Computed values

one-shot HSE06 on r²SCAN+rVV10 orbitals and geometries run on a free-standing (112) film of 8 cation layers cut from tetragonal (P42/nmc) HfO2, indexed on a 3.6 × 3.6 × 5.2 Å cell, with 1 NH3 taken up on each face per 36 Å² cell (remark: not checked against measurements; it may have no barrier to the lower form; only metastable) finished: γ_surf (mean of both faces, relative to the crystal and free NH3 at 0 K) = 0.89 J m⁻², energy above the monoclinic bulk (space group P21/c), with NH3 referenced to the free molecule at 0 K = 407.0 meV per cation, ΔE per adsorbed NH3 with respect to the clean film (negative when adsorption is favored) = -1.831 eV
r²SCAN+rVV10 run on (001) slab in vacuum with 6 cation layers cleaved from bulk θ-Al2O3 (space group C2/m), Miller indices referred to a 11.8 × 2.9 × 5.6 Å cell, 2×1 surface cell, 3 H2O adsorbed per 34 Å² cell on each surface (remark: this method missed its lab check) finished: γ_surf (mean of both faces, relative to the crystal and free H2O at 0 K) = -0.47 J m⁻², ΔE per adsorbed H2O with respect to the clean film (negative when adsorption is favored) = -2.273 eV
r²SCAN+rVV10 run on free-standing wz-ZnO(11-20) (bulk space group P6_3mc, thickness of 10 cation layers), H2O uptake: 3 per 29 Å² per face (remark: this method missed its lab check) finished: γ_surf (mean of both faces, relative to the crystal and free H2O at 0 K) = -0.55 J m⁻², ΔE per adsorbed H2O with respect to the clean film (negative when adsorption is favored) = -1.149 eV
r²SCAN+rVV10 run on (210) slab in vacuum with 11 cation layers cleaved from bulk rock-salt MgO (space group Fm-3m), adsorbate-free (remark: not checked against measurements) finished: γ_surf (mean of both faces) = 2.06 J m⁻², energy relative to the bulk rock salt (Fm-3m) phase = 458.2 meV per cation, unsigned vacuum potential jump ΔV_vac between opposite faces = 0.00 eV
one-shot HSE06 on r²SCAN+rVV10 orbitals and geometries run on T-phase (P42/nmc) Hf0.5Zr0.5O2 (110) film with 6 layers of metal ions and vacuum on both sides, indexed with a = 3.6 Å, b = 3.6 Å, c = 5.2 Å, Hf and Zr on alternating planes, each surface with 2 added O in peroxide form per 26 Å² (remark: not checked against measurements; it may have no barrier to the lower form; only metastable) finished: γ_surf (mean of both faces, relative to the crystal and free O2 at 0 K) = 2.15 J m⁻², energy above the monoclinic bulk (space group P21/c), with O2 referenced to the free molecule at 0 K = 711.4 meV per cation, energy of the peroxide-bearing film minus that of the bare film and the O2 consumed, per added O = 0.273 eV, ionisation energy change ΔIE from the bare film (bulk band-edge reference, two-face average) = 1.42 eV
HSE06 on r²SCAN+rVV10 geometries run on vacuum-separated ZrO2 (100) slab containing 6 cation planes and constructed from the antipolar orthorhombic structure (space group Pbca), hkl for a 10.1 × 5.3 × 5.1 Å cell, surface substitution of 1 × (2 N for 3 O) per 27 Å² cell per side (remark: not checked against measurements) finished: γ_surf (mean of both faces, relative to the crystal and free NH3 and H2O at 0 K) = 4.45 J m⁻², energy with respect to the bulk monoclinic (P21/c) phase and isolated NH3 and H2O molecules at 0 K = 1292.7 meV per cation, E(parent bulk) − E(monoclinic P21/c bulk) = 55.1 meV per cation, E_sub per 2 N replacing 3 O (bare film reference, NH3 source, H2O by-product, negative if favorable) = 4.499 eV, unsigned vacuum potential jump ΔV_vac between opposite faces = 0.00 eV, ionisation energy change ΔIE from the bare film (bulk band-edge reference, two-face average) = -1.80 eV
optB88-vdW//rev-vdW-DF2 run on ZrAl3 [I4/mmm], (001) surface, outer planes as cut: Zr/Al/Al2/Al at depths of 0.0/0.1/2.3/4.4 Å, axes: 4.0 × 4.0 × 17.3 Å (remark: not checked against measurements) finished: γ_surf (at mid-range chemical potentials) = 2.23 J m⁻²
LDA on rescaled PBEsol geometries run on NiAl [Pm-3m], (2 2 -1) surface plane, unreconstructed stepped surface with (110) terraces, edge termination ranked second in stability by PBEsol at midpoint chemical potentials, minimum coordination number 7 (on Ni), Al-deficient by 0.5 atoms per period vs. bulk and terraces (remark: not checked against measurements) finished: γ_surf (chemical potentials midway between the pure elements' limits) = 2.44 J m⁻²
rev-vdW-DF2 run on IrSi [Pnma], (001) surface, outer planes as cut: Si/Si/Ir/Ir at depths of 0.0/0.8/1.7/2.3 Å, axes: 5.6 × 3.3 × 6.3 Å (remark: not checked against measurements) finished: γ_surf (at mid-range chemical potentials) = 2.46 J m⁻², γ_surf (Si-poor limit) = 2.79 J m⁻², γ_surf (Si-rich limit) = 2.13 J m⁻²
r²SCAN+rVV10 run on a free-standing (001) film of 6 cation layers cut from β (C2/m) Ga2O3, indexed on a 12.2 × 3.0 × 5.8 Å cell, 2×1 cell, with 2 NH3 taken up on each face per 37 Å² cell (remark: not checked against measurements) finished: γ_surf (mean of both faces, relative to the crystal and free NH3 at 0 K) = 0.22 J m⁻², energy relative to the bulk β (C2/m) phase and free NH3 at 0 K = 42.4 meV per cation, ΔE per adsorbed NH3 with respect to the clean film (negative when adsorption is favored) = -1.919 eV
DFT-PBEsol run on Ir [Fm-3m], (111) surface plane, unreconstructed surface (remark: not checked against measurements) finished: γ_surf = 2.67 J m⁻²
r²SCAN+rVV10 run on a free-standing (101) film of 5 cation layers cut from rutile (P42/mnm) GeO2, bare (remark: not checked against measurements) finished: γ_surf (mean of both faces) = 2.06 J m⁻², relative energy E_rel (bulk P42/mnm rutile = 0) = 597.2 meV per cation, unsigned vacuum potential jump ΔV_vac between opposite faces = 0.00 eV
one-shot HSE06 on r²SCAN+rVV10 orbitals and geometries run on free-standing brookite TiO2(001) slab with 3 cation layers, indices based on a 9.2 × 5.4 × 5.1 Å unit cell, bare surfaces (remark: not checked against measurements; it may have no barrier to the lower form; only metastable) finished: γ_surf (mean of both faces) = 1.18 J m⁻²
r²SCAN+rVV10//rev-vdW-DF2 run on CuAl [C2/m], (111) surface plane, outer planes as cut: Cu/AlCu/Cu/Al2 at depths of 0.0/0.3/0.7/1.4 Å, axes: 12.1 × 4.1 × 6.9 Å (remark: not checked against measurements) finished: γ_surf (at mid-range chemical potentials) = 1.90 J m⁻²
optB88-vdW//rev-vdW-DF2 run on HfSi [Pnma], (101) surface plane, outer planes as cut: Hf/HfSi/Si/Si at depths of 0.0/1.1/1.5/2.3 Å, axes: 6.9 × 3.8 × 5.2 Å (remark: not checked against measurements) finished: γ_surf = 2.45 J m⁻²
LDA on rescaled PBEsol geometries run on RuAl [Pm-3m], (320) surface plane, unreconstructed, vicinal to (110), most stable step-edge termination (PBEsol, mid-range chemical potentials), lowest-coordinated atom 8-fold Al, excess of 0.5 Al atoms per period relative to bulk plus terraces (remark: not checked against measurements) finished: γ_surf (chemical potentials midway between the pure elements' limits) = 2.40 J m⁻²
optB88-vdW//rev-vdW-DF2 run on Al3Ti [I4/mmm], (211) surface plane, outer planes as cut: Al/Al/Al/Ti at depths of 0.0/0.4/0.8/1.3 Å, axes: 3.8 × 3.8 × 8.6 Å (remark: not checked against measurements) finished: γ_surf (at mid-range chemical potentials) = 1.57 J m⁻²
r²SCAN+rVV10//rev-vdW-DF2 run on CoSi [P213], (100) surface, outer planes as cut: Co/Si/CoSi/Co at depths of 0.0/0.1/0.9/2.2 Å (remark: not checked against measurements) finished: γ_surf = 2.33 J m⁻²
optB88-vdW//rev-vdW-DF2 run on Ni2Si [Pnma], (011) surface plane, outer planes as cut: Ni2/Ni2/Si2/Si2 at depths of 0.0/0.9/1.0/1.9 Å, axes: 5.0 × 3.7 × 7.0 Å (remark: not checked against measurements) finished: γ_surf = 2.22 J m⁻²
r²SCAN+rVV10//rev-vdW-DF2 run on ZrSi2 [Cmcm], (110) surface plane, outer planes as cut: Si/Si/Zr/Zr at depths of 0.0/0.7/1.2/2.0 Å, axes: 3.7 × 14.8 × 3.7 Å (remark: not checked against measurements) finished: γ_surf = 2.55 J m⁻²
RPBE//rev-vdW-DF2 run on WAl5 [P6_322], (10-11) surface plane, outer planes as cut: Al/Al/Al/Al at depths of 0.0/0.3/0.7/1.0 Å (remark: not checked against measurements) finished: γ_surf (at mid-range chemical potentials) = 1.35 J m⁻²
RPBE on rescaled PBEsol geometries run on NiSi2, (111) surface plane, cubic fluorite, unreconstructed (1×1) terrace with a complete Si-Ni-Si sandwich outermost (remark: not checked against measurements) finished: γ_surf = 0.89 J m⁻²